Simulation summary

crystal	symmetry	functional	remark	surface energy γ [J/m²]
rhombohedral Sc2Mg2O5(01-18) slab	R-3m, no. 166	r2SCAN+rVV10	-	1.74
rhombohedral Al4SiCN4(0001) slab	R3m, no. 160	r2SCAN	may be polar	3.43